Computed values

formula & space group & case & method & theoretical density [g/cm3] & mean nearest-neighbour (NN) spacing [Å] & a [Å] & lattice parameter b [Å] & unit-cell edge length c [Å] \\
\hline
HfGe$_{3}$O$_{8}$ & P-1 & P-1 order with 46% unlike pairs & HSE06 & 7.379 & 1.860 & 6.497 & 6.779 & 6.983 \\